Calculated properties

Cd2Zn3S5 (space group Cm, no. 8), (010)-oriented surface, 7.8 Å film | WC | computed band gap: 2.03 eV
CuAg3Sb4S8 (space group Pm, no. 6) | r²SCANh | computed band gap: 1.70 eV